DFT results

[DFT-PBEsol] HfZrTi2Si8 in #6: electronic DOS in a window of about ±0.4 eV centered on the Fermi energy = 0.277 states/eV per atom
[DFT-PBEsol] MgIn2SnO6 in #146: average volume per atom = 12.0 A^3/atom
[hybrid DFT (HSE06)] BiO2 in #2: calculated largest eigenvalue gap in the neighborhood of the Fermi level = 2.262 eV, calculated occupied-unoccupied gap = 2.262 eV; vs observed: BiO2 (monoclinic, C2/c): optical gap 2.0 eV (powder, UV-Vis diffuse reflectance)
[SCAN+rVV10] (11-20)-oriented Ti2CSb surface in #166, 9.6 Å thin film: WF = 4.10 eV
[r²SCAN+D3(BJ)] LaAuSTe in #57, neutral vacant gold site, 32-atom supercell, elemental reference states: E_f = 0.55 eV
[PET-OMat-S (machine-learned potential)] Ti3W3Al2C4 in #156, neutral vacant tungsten site (site 2 of 3), 48-atom supercell, elemental reference states: E_f = 0.14 eV
[DFT-PBEsol] In3SnBi in #12 (remark: doubtful: the k-mesh, or the interpolation on it, may be too coarse): lattice parameter a = 11.43 Å, lattice parameter b = 4.468 Å, length of lattice vector c = 10.64 Å
[r²SCAN+SOC] (100)-oriented Cd2ZnS2Te surface in #44, 8.3 Å thin film (remark: doubtful: it includes the strain energy of another functional's geometry): γ_surf = 0.31 J/m^2
[DFT-PBEsol] (001)-oriented Sc4O5 surface in #87, 8.6 Å thin film: WF = 1.45 eV
[hybrid DFT (HSE06)] Ba2Au6Ge3 in P31m, neutral Au interstitial, 33-atom cell, from the pure elements (remark: doubtful: it includes the strain energy of another functional's geometry): E_f = -0.47 eV
[rVV10] Pt2Se3Te in #156, neutral platinum-on-tellurium antisite (site 2 of 2), 36-atom supercell, elemental reference states: E_f = 0.92 eV
[DFT-PBEsol] MgRh2PdB in P2/m: electronic DOS in a window of about ±0.4 eV centered on the Fermi energy = 0.766 states/eV per atom
[DFT-PBEsol] (10-10)-oriented wurtzite BP surface in #186, 13.8 Å thin film: γ_surf = 1.68 J/m^2
[DFT (r2SCAN)] Sn2GeSiO8 in #10 (remark: doubtful: the cell and its end members may not have kept one structure): mixing enthalpy with respect to P2/m Ge3SiO8 and P2/m Sn3SiO8 = 28.03 meV atom⁻¹
[TM] CuIn2AsTe2 in #119, neutral vacant arsenic site, periodic cell with 30 atoms: calculated occupied-unoccupied gap = 0.000 eV
[r²SCAN+rVV10+SOC] Ta3WO6 in #146, hafnium incorporated on the tantalum sublattice (site 3 of 3), 1/12 substitution (remark: doubtful: the cells may differ in a second way, such as a distortion that only some of them made, so their differences needn't come from the stated change): electronic DOS in a window of about ±0.4 eV centered on the Fermi energy = 0.319 states/eV per atom
[hybrid DFT (HSE06)] (11-20)-oriented Mg4Ag3Sn surface in #166, 11.8 Å thin film: electronic DOS in a window of about ±0.2 eV centered on the Fermi energy = 0.307 states/eV per atom
[PET-MAD-S 1.6 (machine-learned potential)] (101)-oriented BaAlSiF surface in #129, 11.5 Å thin film: γ_surf = 0.71 J/m^2
[hybrid DFT (HSE06)] (100)-oriented CsCuSe surface in #63, 5.4 Å thin film: calculated direct band gap = 2.215 eV
[DFT-PBEsol] Nb2Sn3 in #64: electronic DOS in a window of about ±0.4 eV centered on the Fermi energy = 0.573 states/eV per atom
[PET-MAD-S 1.6 (machine-learned potential)] La2Pd4Ge3Si in #115, indium incorporated on the palladium sublattice (site 1 of 3), 1/16 substitution: substitution energy = 0.86 eV
[DFT-PBEsol] (001)-oriented SrGeSe3 surface in #12, 14.1 Å thin film: IP = 5.01 eV
[LDA (VWN)] (110)-oriented Ta2MoGa surface in #123, 9.4 Å thin film: electronic DOS in a window of about ±0.2 eV centered on the Fermi energy = 0.751 states/eV per atom
[DFT (r2SCAN)] (111)-oriented Ra2Si surface in #225, 9.3 Å thin film: IP = 1.98 eV
[DFT (LDA)] MoNiAs in #189, lead incorporated on the arsenic sublattice (3-fold site), 1/9 substitution (remark: doubtful: it includes the strain energy of another functional's geometry): substitution energy = 2.86 eV
[hybrid DFT (HSE06)] V3W2Mo3 in Immm, (010) surface, 8.7 Å film (remark: doubtful: it includes the strain energy of another functional's geometry): γ_surf = 3.23 J/m^2
[DFT-PBEsol] BaAu2Ga2 in #139, neutral hydrogen interstitial defect, periodic cell with 25 atoms: electronic DOS in a window of about ±0.4 eV centered on the Fermi energy = 0.478 states/eV per atom
[hybrid DFT (HSE06)] VW4CN4 in #156, neutral vacant tungsten site (site 4 of 4), periodic cell with 40 atoms: electronic DOS in a window of about ±0.4 eV centered on the Fermi energy = 0.268 states/eV per atom
[DFT (r2SCAN)] (001)-oriented Ca2FeN2 surface in #12, 16.9 Å thin film (remark: not the ground state): magnetization M = 0.40 μ_B/atom
[DFT-PBEsol] (010)-oriented CoCu5Al4 surface in #12, 5.9 Å thin film: γ_surf = 1.59 J/m^2
[EV93] La2Ni3Si2, (001)-oriented slab, slab thickness of about 12 Å, surface indexed in the ordered cell: electronic DOS in a window of about ±0.2 eV centered on the Fermi energy = 0.699 states/eV per atom
[DFT-PBEsol] CsBC2F8 in #11: calculated largest eigenvalue gap in the neighborhood of the Fermi level = 6.617 eV, calculated occupied-unoccupied gap = 6.617 eV